Calculated properties

crystal & symmetry & system & theory & remark & result \\
\hline
Si-decorated Σ9 (221)[1$\bar{1}$0] symmetric tilt grain boundary in bcc W & - & sitting substitutionally on W positions, solute excess counted as 1.11 solute atoms per nm² & r2SCAN & - & minimum Si–W separation 2.44 angstrom; Bader-analysis charge state of the silicon solute (negative = electrons gained) -0.58 e; GB expansion along the plane normal, referenced to the clean GB -0.05 angstrom \\
NF$_3$ adsorbed on H-terminated Si(110), with one H on each top Si atom & - & coverage 0.80 per nm², reacted: split into NHF2 (with H from the surface, unbound) and F (on Si), 1 F-N bond opened & RPBE-D3//r2SCAN+rVV10 & not checked against measurements; other products may be lower & E$_{ads}$ for reactive adsorption from the gas phase (negative if exothermic) -3.04 eV \\
B diffusion along the Σ5 (001) twist GB in fcc Ir & - & - & RPBE & the same calculation in r2SCAN missed its lab check; may depend on the cell's width & activation energy Q for diffusion parallel to [310], incl. any defect formation 1.56 eV; activation energy in the easiest direction minus the bulk value -0.70 eV; activation enthalpy of s·δ·D$_{gb}$ relative to volume diffusion, lowest-energy direction -1.95 eV \\
N(CH$_3$)$_2$ on Al/Rh-terminated RhAl(110) with 15.8 preadsorbed Al atoms/nm² & - & A = 1.01 nm² & r2SCAN+rVV10//rev-vdW-DF2 & the same calculation in rev-vdW-DF2 missed its lab check on clean surfaces; the surface itself rearranges & formation energy referenced to gas-phase CH$_4$, NH$_3$ and H$_2$ 1.21 eV; shift in adsorption energy vs. the clean surface (positive if weaker) -0.28 eV \\
bare Ru(0001) & - & Cl atom (bonded to Si) of intact adsorbed SiMeCl3, coverage 0.99 per nm² & PBEsol ΔSCF on r2SCAN+rVV10 geometries & not checked against measurements; at best metastable, as a reacted form is lower; the hole is probably overscreened in this small cell; a charge-transfer final state, so the main line may lie higher & core-level Cl 2p3/2 binding-energy shift (relative to Cl bonded to Si in gaseous SiMeCl3, after adding the adsorbate-free surface's work function) -0.60 eV \\
α-cristobalite SiO$_2$(101) with a single-silanol density of 4.9 nm⁻² & - & gain peak (mostly the rock of CH3 bonded to N) in the infrared difference spectrum (after less before, reacting groups only, field normal to the surface, 20 cm-1 line width) of the step B-O-H* + Hf(NMe2)4 → B-O-Hf(NMe2)3* + HNMe2 (earlier: BCl3 binds at O-H and loses Cl as HCl, then H2O replaces the grafted group's Cl with OH, releasing HCl (twice)), simulation cell of 1.6 nm² & r2SCAN+rVV10 & not checked against measurements; the product may have lower forms & IR intensity gain per cell, expressed as a single line of equal peak height 25 km/mol \\
TiO$_2$ (rutile, P4₂/mnm, clean (110) surface) & - & ligand transfer O* + MoF6 → O-MoF5* + F*, which hands F to a top Ti atom (originally bonded to 5 O), cell area 1.15 nm² & r2SCAN+rVV10 & sensitive to the slab's thickness & length of the newly formed F-Ti bond in the product 1.75 angstrom; length of the newly formed Mo-O bond in the product 1.84 angstrom \\
Mo$_2$N (dimolybdenum nitride) & I4$_1$/amd, no. 141 & freestanding 0.85-nm-thick (100)-oriented thin film, 4-layer slab at 300 K, current in the [010] direction, from site projections within atomic spheres & r2SCAN & - & layer-resolved ballistic conductance fraction (layer 1 from the top, mixed Mo–N plane) 28.5 %; layer-resolved ballistic conductance fraction (layer 2 from the top, mixed Mo–N plane) 21.5 % \\
4H-carborundum & - & Si$_{\mathrm{C}}$–N$_{\mathrm{i}}$, lowest-energy structure taken separately for each charge & r2SCAN & the pair may not be bound; not checked against measurements & V$_{rel}$ (q = -1, E$_F$ = VBM) 26.3 Å³; charge-state -1 relaxation volume, Fermi level pinned to the conduction band edge 25.9 Å³; slope of defect formation energy vs. (001) biaxial tensile strain, charge state -1, Fermi level at VBM -707 meV/%; strain sensitivity of the defect formation energy under [100] uniaxial tensile stress, signed minimum over orientations (q = -1, Fermi level at VBM) -365 meV/%; upper limit over orientations of the formation energy vs. tensile strain slope, uniaxial stress along [100], charge -1, Fermi energy at the valence band edge -211 meV/% \\
Al2Ti & Cmmm & interstitial O next to a vacancy of Al, vacancy on the 2b Al site, with the a axis shorter than b & PBEsol + defect scattering theory & not checked against measurements & isotropic average of the dilute-limit defect resistivity per at.% 32.7 μΩ cm per at.% \\
Si-H bond of Si(SiH$_3$)$_2$(OH)-H, a cluster model of Si, cleaved in water by F⁻ with NH$_4$⁺ & - & explicit solvation by 3 extra waters, 1 molar etchant in preassociated form, associative channel & ωB97M-V/SMD//B3LYP-D4 & this method missed its lab check & Gibbs energy change ΔG for forming the prereaction complex from the separated reactants at 25 °C 18.0 kJ mol⁻¹; ΔG of TS1 for Si-F bond formation at 25 °C with respect to the separate reactants 36.9 kJ mol⁻¹; ΔG(INT) vs. separated reactants (adduct, 25 °C) 29.9 kJ mol⁻¹; Gibbs free energy of TS2 (Si–H bond cleavage with H transfer) relative to the separated reactants at 25 °C 70.9 kJ mol⁻¹; Gibbs free energy change from the separated reactants to the product complex at 25 °C -48.3 kJ mol⁻¹ \\
heavily doped Si (Fd-3m) with Mn substituting for 0.781% of the host atoms (3.9×10²⁰ cm⁻³) & - & regularly spaced neutral dopants, constrained to the pristine r2SCAN cell, no SO coupling & LAK on r2SCAN geometries & not checked against measurements & electron–dopant scattering potential (rms matrix element × cell volume) for states 0.58 Å⁻¹ apart and 0.04 eV from the band edge 22 eV Å³ \\
corundum (aluminum(III) oxide) & - & La$_{\mathrm{Al}}$–Cu$_{\mathrm{i}}$, charge 0, spin 1/2, about C1 symmetry, nucleus: O with 4 Al at 1.87 to 2.09 Å, 3.32 Å from the atom with the most spin & HSE06 & this charge is never the stable one & p contribution to the site's PAW-sphere spin magnetisation 0.012 electrons \\
monolayer of MoS2 & - & one impact of a neutral 50 eV Ar atom, incident at 55° from the normal, on a line that passes 1.18 Å from S at the top and 1.53 Å from S at the top, slab at 0 K, depths below the host's highest atom, negative above it & r2SCAN molecular dynamics & one trajectory, not a mean & kinetic energy of the substrate at t = 0.8 fs 0.00 eV; kinetic energy of the substrate at t = 5 fs 0.00 eV; kinetic energy of the substrate at t = 9.2 fs 0.00 eV; kinetic energy of the substrate at t = 13.4 fs 0.00 eV; kinetic energy of the substrate at t = 17.6 fs 0.02 eV; kinetic energy of the substrate at t = 21.9 fs 0.25 eV \\
wurtzite-type ZnO with calcium substituted on 8.33% of the cation sites & - & +1% biaxially strained (0001) film, disorder represented by a single Zn$_{44}$Ca$_4$O$_{48}$ SQS, concerted polarization flip through the flat-layered hexagonal structure & r2SCAN+rVV10 & - & V$_{TS}$ per cation 22.55 Å³; c/a (TS) 1.444; computed energy gap (at the transition state) 1.7 eV \\
gaseous Fe(cod) & - & name: (1,5-cyclooctadiene)iron & binary-encounter-Bethe (BEB) theory on G0W0 levels//ωB97X-D3(BJ) & not checked against measurements; spin-contaminated & Maxwell-averaged electron ionisation rate coefficient ⟨σv⟩ at T$_e$ = 2 eV 1.9e-15 m³/s; Maxwell-averaged electron ionisation rate coefficient ⟨σv⟩ at T$_e$ = 3 eV 9.8e-15 m³/s; Maxwell-averaged electron ionisation rate coefficient ⟨σv⟩ at T$_e$ = 5 eV 4.8e-14 m³/s; Maxwell-averaged electron ionisation rate coefficient ⟨σv⟩ at T$_e$ = 10 eV 2.1e-13 m³/s \\
P42/nmc tetragonal HfO$_2$ containing 3.12% aluminum and 3.12% phosphorus on the metal sites & - & zero pressure, one Hf$_{30}$AlPO$_{64}$ SQS & HSE06 on r2SCAN+rVV10 geometries & not checked against measurements; a more distorted form of the stress-free polar phase is lower; the tetragonal cell is distorted, and is tetragonal only on average & E$_{HOMO}$ − E$_{HOMO}$(polar Pca2_1 phase), anion-aligned -0.12 eV; conduction band minimum relative to that of the polar Pca21 phase (aligned at the anions) 0.02 eV \\
As vacancy near the interface of pseudomorphic In$_{0.5}$Ga$_{0.5}$P on GaAs(001) & - & d = 4.9 Å from interface 1 into GaAs, NN: 4 Ga & r2SCAN & one site in one model; the defect moves or rebonds away from this site; not converged with the cell's size; the same calculation in HSE06 missed its lab check & thermodynamic charge transition level ε(-1/-3) referenced to the GaAs valence band maximum 0.63 eV \\
NiAl(100)-Al surface carrying an atomic Cl adlayer & - & A = 1.0 nm² & rev-vdW-DF2 & - & electron work function at a surface coverage of 7.0 nm⁻² 5.14 eV; layer-averaged Bader charge of the adsorbates at a surface density of 7.0 nm⁻² -0.83 e; electron work function at a surface coverage of 8.0 nm⁻² 5.56 eV; layer-averaged Bader charge of the adsorbates at a surface density of 8.0 nm⁻² -0.80 e; electron work function at a surface coverage of 9.0 nm⁻² 5.76 eV; layer-averaged Bader charge of the adsorbates at a surface density of 9.0 nm⁻² -0.79 e \\
Si-Si bond cleavage in Si(OH)$_3$-SiH(SiH$_3$)$_2$ (a cluster model of silicon) by HF$_2$⁻ in aqueous solution & - & explicit solvation by 3 further H2O, 1 mol dm⁻³ etchant, by an associative mechanism & ωB97M-V/SMD//B3LYP-D4 & this method missed its lab check & gas-phase ΔE$_{el}$ part of the activation Gibbs energy at 25 °C -98.4 kJ mol⁻¹; continuum solvation correction ΔΔG_solv to the free-energy barrier at 25 °C 75.9 kJ mol⁻¹; ZPE correction to the activation free energy at 25 °C 12.8 kJ mol⁻¹; thermal enthalpy term ΔH‡_therm of the Gibbs energy of activation at 25 °C -1.6 kJ mol⁻¹; activation entropy term −TΔS‡ at 25 °C 57.4 kJ mol⁻¹ \\
gas-phase oxygen transfer Ir(hfac)(CO)2 + N2O → IrO(hfac)(CO)2 + N2 & - & hfac: hexafluoroacetylacetonate & ωB97X-D3(BJ) & - & S(products) − S(reactants) at 298 K and 1 bar 14.3 J/(mol K); ZPE correction to ΔH$_{rxn}$ -10.0 kJ mol⁻¹ \\
Sn_1 on clean ZrN(100) & - & - & transition-state theory on r2SCAN+rVV10 & this method missed its lab check on barriers; the program warned about an electronic state & hopping rate per path in the easiest direction at 25 °C 6.2e-13 s⁻¹; hopping rate per path in the easiest direction at 100 °C 6e-08 s⁻¹; hopping rate per path in the easiest direction at 250 °C 0.029 s⁻¹; hopping rate per path in the easiest direction at 400 °C 41 s⁻¹ \\
β-Ga2O3 & C2/m & Sr on Ga's site, on the Ga site with 6 O neighbours at a mean 2.00 Å, net spin 1 μB at charge +2 and 2 μB at charge +1 & HSE06 & the same atoms are lower as another defect; the spin is unsure; may be a broken-symmetry spin state; the host also self-traps holes; such energies were too low in their lab check & vertical photoionisation energy for hole release from charge state +2 1.77 eV \\
non-crystalline InGaZnO$_4$ & - & H atom (neighbours Zn at 1.61 Å (which has 2 O), Zn at 1.65 Å (3 O); nearest O at 2.50 and 2.52 Å) at an O vacancy holding one H (charge -1; as H on metal; the missing O was bonded to 2 In and 2 Zn; nearest metals Zn at 1.8 Å, Zn at 2.0 Å, In at 2.1 Å, In at 2.6 Å and Zn at 3.8 Å) & HSE06 on r2SCAN geometries & such values missed their lab check, which had only other elements; a learned potential made the glass; it may ionize in a larger cell; metals trap two of the electrons, and in HSE06 such forms are almost never as stable as charge +1 & nuclear quadrupole coupling constant C_Q of ²H 0.094 MHz; asymmetry η$_Q$ of the quadrupole coupling tensor 0.12 \\